Q: What does HSE03 give for monoclinic La6P5S (space group C2/m, no. 12)?
A: The calculated E_gap is 0.0 eV.

Task: estimate the HSE06 result for the (0001) facet of rhombohedral Y2Pt6Si (space group R-3m, no. 166) (thickness t = 17.3 Å).
Answer: calculated E_gap 0.0 eV